Computed values

At the PET-MAD-S 1.6 (machine-learned potential) level, HgGeF6 (R-3) (remark: without LO-TO splitting) shows a top optical phonon of 624 cm⁻¹.
At the r²SCAN level, LaGe5 (Immm) shows a longest distance from La to its first shell of neighbours of 3.523 Å.